Calculated properties

DFT (LDA) gives monoclinic IrW<sub>7</sub> [No. 12] an average DOS within approximately ±0.2 eV of the Fermi level of 0.727 states/eV per atom.
DFT-r2SCAN gives rhombohedral Cu<sub>3</sub>Mg<sub>2</sub>Ni [No. 166] an average DOS within approximately ±0.2 eV of the Fermi level of 0.342 states/eV per atom.
HISS gives orthorhombic Ca<sub>3</sub>Cd<sub>2</sub> [No. 71] an average DOS within approximately ±0.2 eV of the Fermi level of 0.632 states/eV per atom.
HISS predicts that tetragonal Al<sub>2</sub>PtV [No. 123] has an average DOS within approximately ±0.2 eV of the Fermi level of 0.530 states/eV per atom, an average electron speed at the Fermi level of 4.272 10⁵ m/s, a single-crystal elastic constant C11 of 179.3 GPa, a single-crystal elastic constant C12 of 259.1 GPa, a single-crystal elastic constant C13 of 138.7 GPa and a single-crystal elastic constant C33 of 268.4 GPa.
DFT-r2SCAN gives CeCo2P2 [I4/mmm] (remark: doubtful) an average DOS within approximately ±0.2 eV of the Fermi level of 0.698 states/eV per atom, a spin polarisation of the electronic states near the Fermi level of -42.90 % and a highest spin moment of any atom of 1.080 μB.
HISS+SOC gives cubic ordered Zr<sub>0.25</sub>Ti<sub>0.75</sub>C [No. 221] an average DOS within approximately ±0.2 eV of the Fermi level of 0.059 states/eV per atom.
DFT-HSE06 predicts that tetragonal Ir<sub>2</sub>TaV [No. 119] (on the lattice of TaCoIr2) has an average DOS within approximately ±0.2 eV of the Fermi level of 0.549 states/eV per atom and an average electron speed at the Fermi level of 4.280 10⁵ m/s.
optB88-vdW predicts that tetragonal Ta<sub>3</sub>W<sub>2</sub>Zr [No. 123] has an average DOS within approximately ±0.2 eV of the Fermi level of 0.997 states/eV per atom.